{"compound": "cubic Be₃N₄W", "space_group": "P4̄3m, cubic", "method": "DFT-HSE06", "calculated band gap [eV]": 4.46}